Calculated properties

Q: What does PBEsol+U+V (U and V by linear response) give for CuO₂Pd [Cmme] (element: Cu)?
A: The largest atomic magnetic moment from PBEsol+U+V is 0.70 μB.